formula  space group  system  functional  remark  result
hafnium germanate (HfGeO4)  P-421m  +2.4% (001) biaxial strain, out-of-plane dimension fixed  revTPSS  -  hole conductivity effective mass (directional harmonic mean) 1.931 m_e; ΔE vs. the undeformed cell 16.34 meV per atom; mean in-plane stress (negative in compression) 9.622 GPa
Cd2 Cl6 Zn1  P-3m1  uniaxial strain ε = +4.5% along [11-20]  PBE  doubtful  hole conductivity effective mass (directional harmonic mean) 1.395 m_e